{"compound": "isolated HCl molecule on unsupported graphene with a V6 pore (one hexagon removed) terminated by 6 H atoms, one per edge atom", "system": "physisorbed", "method": "r²SCAN+rVV10", "closest Cl(molecule)···H(sheet) contact [Å]": 3.02, "closest Cl(molecule)···C(sheet) contact [Å]": 3.51, "Cl-H bond length in the molecule [Å]": 1.287, "max. atomic displacement (sheet) [Å]": 0.37, "total magnetic moment [Bohr magnetons]": 0.00}